First-principles data

cubic Al3 Sc1 (Pm-3m, no. 221), interstitial sulfur diffusion / RPBE on rescaled r2SCAN geometries (remark: not checked against measurements) / 3D migration energy barrier Em without zero-point correction 0.71 eV / energy barrier to diffusion in 3D with zero-point vibrational energy from r2SCAN 0.72 eV
cubic N1 Zr1 (Fm-3m, no. 225), interstitial chlorine diffusion, resting state: Cl_N + kicked-out N / r2SCAN+rVV10 on rescaled r2SCAN geometries (remark: not checked against measurements; the small cell strains the interstitial, raising its energy; the small cell strains the saddle, raising its energy) / 3D migration energy barrier Em without zero-point correction 2.25 eV / energy barrier to diffusion in 3D with zero-point vibrational energy from r2SCAN 2.24 eV
hexagonal Hf (P63/mmc, no. 194), interstitial nitrogen diffusion / RPBE on rescaled r2SCAN geometries (remark: the same calculation in r2SCAN missed its lab check on diffusivities) / 3D migration energy barrier Em without zero-point correction 2.49 eV / energy barrier to diffusion in 3D with zero-point vibrational energy from r2SCAN 2.47 eV
cubic Mo (Im-3m, no. 229), interstitial nitrogen diffusion / RPBE on rescaled r2SCAN geometries (remark: the same calculation in r2SCAN missed its lab check on diffusivities) / 3D migration energy barrier Em without zero-point correction 0.75 eV / energy barrier to diffusion in 3D with zero-point vibrational energy from r2SCAN 0.73 eV
hexagonal N1 Nb1 (P-6m2, no. 187), interstitial hydrogen diffusion / PBEsol on rescaled r2SCAN geometries (remark: not checked against measurements) / 3D migration energy barrier Em without zero-point correction 2.17 eV / energy barrier to diffusion in 3D with zero-point vibrational energy from r2SCAN 2.18 eV
hexagonal Co (P63/mmc, no. 194), interstitial hydrogen diffusion, spin-polarized, FM order / RPBE (remark: this method missed its lab check on activation energies) / 3D migration energy barrier Em without zero-point correction 0.52 eV / Em (3D diffusion, with ZPE) 0.56 eV
hexagonal Al1 C1 Ti2 (P63/mmc, no. 194), interstitial boron diffusion / r2SCAN+rVV10 on rescaled r2SCAN geometries (remark: not checked against measurements) / 3D migration energy barrier Em without zero-point correction 3.12 eV / energy barrier to diffusion in 3D with zero-point vibrational energy from r2SCAN 3.14 eV
cubic N1 Ti1 (Fm-3m, no. 225), interstitial iodine diffusion, resting state: I_N + kicked-out N / RPBE on rescaled r2SCAN geometries (remark: not checked against measurements; the small cell strains the interstitial, raising its energy; the small cell strains the saddle, raising its energy; a lower path may have been missed) / 3D migration energy barrier Em without zero-point correction 3.58 eV / energy barrier to diffusion in 3D with zero-point vibrational energy from r2SCAN 3.57 eV
orthorhombic Si2 Ti1 (Cmcm, no. 63), interstitial hydrogen diffusion / r2SCAN+rVV10 on rescaled r2SCAN geometries (remark: not checked against measurements) / 3D migration energy barrier Em without zero-point correction 0.82 eV / energy barrier to diffusion in 3D with zero-point vibrational energy from r2SCAN 0.78 eV
hexagonal B2 Ta1 (P6/mmm, no. 191), interstitial hydrogen diffusion / RPBE on rescaled r2SCAN geometries (remark: not checked against measurements; the real crystal is probably full of vacancies, unlike this ideal one) / 3D migration energy barrier Em without zero-point correction 1.12 eV / energy barrier to diffusion in 3D with zero-point vibrational energy from r2SCAN 1.11 eV
cubic Ir (Fm-3m, no. 225), interstitial hydrogen diffusion / RPBE on rescaled r2SCAN geometries (remark: the same calculation in r2SCAN missed its lab check on activation energies) / 3D migration energy barrier Em without zero-point correction 0.33 eV / energy barrier to diffusion in 3D with zero-point vibrational energy from r2SCAN 0.45 eV
hexagonal Ru (P63/mmc, no. 194), interstitial bromine diffusion / r2SCAN (remark: not checked against measurements; the small cell strains the interstitial, raising its energy; the small cell strains the saddle, raising its energy) / 3D migration energy barrier Em without zero-point correction 0.98 eV / Em (3D diffusion, with ZPE) 0.95 eV
cubic Rh (Fm-3m, no. 225), interstitial fluorine diffusion / PBEsol on rescaled r2SCAN geometries (remark: not checked against measurements) / 3D migration energy barrier Em without zero-point correction 0.98 eV / energy barrier to diffusion in 3D with zero-point vibrational energy from r2SCAN 0.93 eV
orthorhombic Ni1 Si1 (Pnma, no. 62), interstitial phosphorus diffusion, resting state: P_Ni + kicked-out Ni / r2SCAN+rVV10 on rescaled r2SCAN geometries (remark: not checked against measurements; reaching this path from the most stable site may cost more) / 3D migration energy barrier Em without zero-point correction 1.89 eV / energy barrier to diffusion in 3D with zero-point vibrational energy from r2SCAN 1.87 eV
Cu (Fm-3m), B migration by the interstitial mechanism / r2SCAN+rVV10 on rescaled r2SCAN geometries (remark: the same calculation in r2SCAN missed its lab check on diffusivities) / 3D migration energy barrier Em without zero-point correction 0.98 eV / energy barrier to diffusion in 3D with zero-point vibrational energy from r2SCAN 0.95 eV
cubic Al2 Au1 (Fm-3m, no. 225), interstitial hydrogen diffusion / r2SCAN+rVV10 on rescaled r2SCAN geometries (remark: not checked against measurements) / 3D migration energy barrier Em without zero-point correction 0.10 eV / energy barrier to diffusion in 3D with zero-point vibrational energy from r2SCAN 0.04 eV